PtLi8 (I4/mmm)
functional: LDA
density of states within about 0.2 eV of the Fermi level: 0.405 states/eV per atom

NiW$_{8}$ (I4/mmm)
functional: r²SCAN
density of states within about 0.2 eV of the Fermi level: 0.676 states/eV per atom

CeRu2Sb2 (I4/mmm)
functional: PBEsol+SOC
density of states within about 0.2 eV of the Fermi level: 1.700 states/eV per atom
largest spin moment on one atom: 0.677 μB
largest orbital moment on one atom, in size: 0.707 μB

LaC$_{2}$ (C2/m)
functional: HSE
density of states within about 0.2 eV of the Fermi level: 0.095 states/eV per atom

Mo$_{8}$Pd (I4/mmm)
functional: optB88-vdW
density of states within about 0.2 eV of the Fermi level: 0.975 states/eV per atom

Mn2Mo2Cr3Ru (Pmmm), at 3 GPa
functional: BEEF-vdW
remark: doubtful
density of states within about 0.2 eV of the Fermi level: 0.998 states/eV per atom
spin polarisation near the Fermi level: 51.57 %
largest spin moment on one atom: 2.866 μB

BaLaTi$_{2}$O$_{6}$ (P4/mmm), under 15 GPa
functional: v2-sregTM
density of states within about 0.2 eV of the Fermi level: 0.248 states/eV per atom

Nb$_{3}$CrN$_{3}$ (Immm)
functional: WC
density of states within about 0.2 eV of the Fermi level: 0.508 states/eV per atom
spin polarisation near the Fermi level: 19.25 %
largest spin moment on one atom: 1.394 μB

BiGaSe2Te (R3m), at 8 GPa
functional: LDA
density of states within about 0.2 eV of the Fermi level: 0.225 states/eV per atom

Hf$_{2}$MoCd (P4/mmm), using the Hf$_{2}$MoIn cell parameters
functional: LDA
density of states within about 0.2 eV of the Fermi level: 0.750 states/eV per atom
mean Fermi velocity: 3.879 10⁵ m/s

Zr$_{2}$Ni$_{3}$ (Cmce)
functional: r²SCAN
density of states within about 0.2 eV of the Fermi level: 1.036 states/eV per atom
shear modulus (Hill average): 46.77 GPa
Young's modulus (Hill average): 128.0 GPa
Poisson's ratio (Hill average): 0.368
longitudinal speed of sound in a polycrystal: 5.352 km/s
transverse speed of sound in a polycrystal: 2.442 km/s

MoSeTe (C2/m)
functional: rVV10
density of states within about 0.2 eV of the Fermi level: 0.443 states/eV per atom
shear modulus (Hill average): 18.00 GPa
Young's modulus (Hill average): 47.08 GPa
Poisson's ratio (Hill average): 0.308
longitudinal speed of sound in a polycrystal: 3.062 km/s
transverse speed of sound in a polycrystal: 1.613 km/s

nickeline (NiAs), ε$_{biax}$ = +3% in the (10-10) plane, all other strains zero
functional: WC
density of states within about 0.2 eV of the Fermi level: 0.619 states/eV per atom
mean Fermi velocity: 5.217 10⁵ m/s
energy relative to the unstrained cell: 24.23 meV/atom
mean in-plane stress, positive in tension: 8.606 GPa

bcc Fe (Im-3m)
functional: TPSS
density of states within about 0.2 eV of the Fermi level: 0.879 states/eV per atom
mean Fermi velocity: 4.178 10⁵ m/s
spin polarisation near the Fermi level: 45.48 %
largest spin moment on one atom: 2.287 μB
measured: ordered moment = 2.2 μB (bcc, for Fe, 0 K, neutron diffraction)

Hf$_{2}$TiWC$_{4}$ (C2/m)
functional: r²SCAN
density of states within about 0.2 eV of the Fermi level: 0.292 states/eV per atom

ordered PtSi$_{0.25}$Ge$_{0.75}$ (Pm), (100)-plane biaxial strain: -1%
functional: r²SCAN
density of states within about 0.2 eV of the Fermi level: 0.228 states/eV per atom
energy relative to the unstrained cell: 2.464 meV/atom
mean in-plane stress, positive in tension: -2.336 GPa